Calculated properties

When an oxygen-site vacancy neighboring zirconium on the hafnium site in HfO<sub>2</sub> (Pca2<sub>1</sub>) (q = -1, S = 1/2, 4-fold coordinated O site with a mean Hf–O distance of 2.18 Å, approximate C1 symmetry) is calculated with HSE06 (remark: the electron may be partly the host's own), the integrated spin density summed over all Hf sites is 0.34 electrons, the integrated spin density summed over all O sites is 0.28 electrons and the integrated spin density summed over all Zr sites is 0.38 electrons.
We ran HSE06 on manganese on the hafnium site in ordered Hf<sub>0.5</sub>Zr<sub>0.5</sub>O<sub>2</sub> (Pc) (polar orthorhombic structure, Hf and Zr in alternate (001) atomic planes, charge +1, spin quantum number 2, close to C1 point symmetry) (remark: a state with opposed spins is lower; the ground state is unsure) and found that its integrated spin density summed over all Hf sites is 0.00 electrons, its integrated spin density summed over all Mn sites is 2.98 electrons, its integrated spin density summed over all O sites is 1.01 electrons and its integrated spin density summed over all Zr sites is 0.01 electrons.
When an oxygen-site vacancy neighboring titanium on the hafnium site in zircon-type HfO<sub>4</sub>Si (net charge -1, electron spin 1/2, roughly Cs local symmetry) is calculated with DD-PBE0 on HSE06 geometries, the integrated spin density summed over all Hf sites is 0.00 electrons, the integrated spin density summed over all O sites is 0.06 electrons, the integrated spin density summed over all Si sites is -0.01 electrons and the integrated spin density summed over all Ti sites is 0.95 electrons.